compound & space group & functional & calculated lowest direct bandgap [eV] & calculated band-gap energy (incl. SOC) [eV] & calculated E_g^dir (with SOC) [eV] \\
\hline
AcLuS3 & Cmcm & HSE06 hybrid DFT & 2.27 & 1.73 & 2.26 \\